First-principles data

compound  symmetry  system  theory  remark  isotropic hyperfine parameter a for ²⁷Al [MHz]  axial part b of the aluminum-27 hyperfine interaction (A∥ = A_iso + 2b) [MHz]
α-Al2O3  R-3c  Co on Al's site, charge -1, spin 3/2, about C3 symmetry, nucleus: Al with 6 O at 1.89 to 1.93 Å, 2.7 Å from the atom with the most spin  HSE  the isotropic part lacks core polarization  -0.17  0.94
wurtzite AlN  -  B–vacancy complex (B(Al)–V(Al)), charge -1, spin 1, about C1 symmetry, nucleus: Al with 4 N at 1.88 to 1.94 Å, 1.94 Å from the atom with the most spin  PBEsol on HSE06 geometries  the isotropic part lacks core polarization  -11.5  0.30